N₂ on hydroxylated m-HfO₂ (1̄11) with 2.3 on-top OH, 2.3 bridging OH and 2.3 co-adsorbed H₂O molecules per nm², coverage 0.76 per nm², intact by HSE06-D3//r2SCAN+rVV10 (remark: not checked against measurements) → adsorption energy (negative if bound) -0.27 eV
GeCl₄ on α-cristobalite SiO₂(101) with 4.9 single silanols per nm², coverage 0.61 per nm², intact by rev-vdW-DF2//r2SCAN+rVV10 (remark: the same calculation in r2SCAN+rVV10 missed its lab check) → adsorption energy (negative if bound) -0.36 eV